Calculated properties

Within WC, Mg2Al3InTe8 [Pm] (remark: doubtful: it includes the strain energy of another functional's geometry) is found to have an enthalpy of mixing ΔH_mix from the Ama2 end members MgAl2Te4 and MgIn2Te4 of 3.060 meV/atom.

Within MS2, MgAlInTe4 [Ama2] (remark: doubtful: it includes the strain energy of another functional's geometry) is found to have an enthalpy of mixing ΔH_mix from the Ama2 end members MgAl2Te4 and MgIn2Te4 of 5.686 meV/atom.